Simulation summary

Hf2V3FeC2 (P4mm) by r2SCAN meta-GGA -> V/N 13 Å^3/atom
Zn<sub>3</sub>In<sub>2</sub>O<sub>4</sub> (I-4m2) by r2SCAN meta-GGA -> V/N 16 Å^3/atom
Al<sub>2</sub>GeO<sub>5</sub> (C2/c) by r2SCAN meta-GGA -> V/N 9 Å^3/atom
Ir(NO<sub>2</sub>)<sub>3</sub> (R3) by r2SCAN meta-GGA -> V/N 11 Å^3/atom
SrAg2SnO4 (C2/m) by r2SCAN meta-GGA -> V/N 17 Å^3/atom
Y<sub>2</sub>CoRu<sub>3</sub> (R-3m) by r2SCAN meta-GGA -> V/N 17 Å^3/atom
La<sub>3</sub>Ag<sub>3</sub>Al<sub>2</sub> (P2<sub>1</sub>/m) by r2SCAN meta-GGA -> V/N 25 Å^3/atom
MoMn3Ga2C2 (P3m1) by r2SCAN meta-GGA -> V/N 12 Å^3/atom
V<sub>9</sub>Os<sub>3</sub>Ir<sub>2</sub>B<sub>22</sub> (P-6m2) by r2SCAN meta-GGA -> V/N 9 Å^3/atom
Ag<sub>2</sub>Ge<sub>2</sub>RuS<sub>5</sub> (R-3m) by r2SCAN+rVV10 -> V/N 19 Å^3/atom
MoCrAl<sub>4</sub> (Pmmm) by r2SCAN meta-GGA -> V/N 15 Å^3/atom
LiSc5P4S2 (R-3m) by r2SCAN meta-GGA -> V/N 19 Å^3/atom